Calculated properties

When alpha-dipotassium tetrabromozincate is calculated with hybrid DFT (HSE06), the calculated direct band gap is 4.95 eV and the calculated energy gap including spin-orbit interaction is 4.86 eV.